{"compound": "Li₃MnAl₂NbO₇", "space_group": "Pc", "method": "DFT (r2SCAN)", "computed VBM–CBM gap [eV]": 1.63}
{"compound": "bromine(V) oxide (Br₂O₅)", "space_group": "P2₁/c", "method": "r2SCAN+rVV10", "modulus of elasticity in shear [GPa]": 7, "Young's modulus [GPa]": 19}